Simulation summary

r²SCAN predicts that Sc4RuGa12 [#229] has a formation energy of -0.53 eV/atom. r²SCAN predicts that La3Ir2B2N3 [#139] has a formation energy of -1.30 eV/atom. r²SCAN+rVV10 predicts that C10H10BrClN2OS [#2] has a formation energy of -0.15 eV/atom. r²SCAN+U predicts that FrRa2Ni2F9 [#160] has a formation energy of -3.17 eV/atom. r²SCAN+rVV10 predicts that InSnSe [I4/mmm] has a formation energy of -0.37 eV/atom. r²SCAN+U predicts that V9O22 [#4] has a formation energy of -2.23 eV/atom. r²SCAN gives Y7Ni2S2 [Imm2] a formation energy of -0.92 eV/atom. r²SCAN predicts that PaInPb2 [#123] has a formation energy of -0.17 eV/atom.